First-principles data

Formula, Space group, Theory, Volume [Å³/atom]
KPtF3, Pm-3m, AM05, 16